- Ba5Nb4O15 [P-3m1, #164], Sc atom occupying a Ba lattice site (site 3 of 3), 1 out of 5: DFT (r2SCAN) substitution energy 0.66 eV
- Hf3La2O9 [I23, #197], In atom occupying a Hf lattice site, 1 out of 6: hybrid DFT (HSE06) (remark: doubtful: it includes the strain energy of another functional's geometry) substitution energy 8.46 eV
- CaSeO4 [Cmce], S substituting for O (site 1 of 3), 1 in 16: SevenNet-0 (machine-learned potential) substitution energy 2.28 eV
- Al2In2N3P [Pm, #6], C atom occupying a N lattice site (site 1 of 3), 1 out of 12: PET-OMat-S (machine-learned potential) substitution energy 1.61 eV
- W2Mo7Pt3 [Pm], Hf substituting for W (site 2 of 2), 1 in 4: hybrid DFT (HSE06) substitution energy -0.79 eV
- GaIn5Sb6 [Cm, #8], Te atom occupying a Sb lattice site (site 4 of 6), 1 out of 18: vdW-DF2 (remark: doubtful: it includes the strain energy of another functional's geometry) substitution energy -0.53 eV
- Mg9Si5 [P63/m, #176], Ge atom occupying a Si lattice site (site 2 of 3), 1 out of 10: AM05 (remark: doubtful: it includes the strain energy of another functional's geometry) substitution energy -0.29 eV
- AuNi2Se3 [P-3m1, #164], Ag atom occupying an Au lattice site, 1 out of 6: DFT (r2SCAN) substitution energy -0.21 eV
- gamma′-AlCu3, Mg atom occupying an Al lattice site, 1 out of 8: DFT (PBEsol) substitution energy 0.65 eV
- AgCRuSc2 [P4/mmm, #123], Au atom occupying a Ru lattice site, 1 out of 6: r²SCAN+rVV10 substitution energy 0.51 eV
- GeRu4SnZn2 [P4/mmm, #123], Sb atom occupying a Sn lattice site, 1 out of 4: PET-OMat-S (machine-learned potential) substitution energy -0.16 eV
- NbRh [P2/m, #10], Au atom occupying a Rh lattice site (site 2 of 2), 1 out of 12: PET-MAD-S 1.6 (machine-learned potential) substitution energy 0.63 eV
- AgBaMg [Pnma, #62], Li atom occupying a Mg lattice site, 1 out of 8: MACE-MPA-0 (machine-learned potential) substitution energy 0.06 eV
- CuNiTi4 [P4/mmm, #123], Zn atom occupying a Ni lattice site, 1 out of 4: r²SCAN+rVV10 substitution energy 0.50 eV
- PdSn5 [Fmmm, #69], Co atom occupying a Pd lattice site, 1 out of 4: DFT (PBEsol) substitution energy 1.14 eV
- As7In8Sb [P-4m2, #115], Ti atom occupying an In lattice site (next to 3 As and 1 Sb), 1 out of 16: DFT (r2SCAN) substitution energy 0.18 eV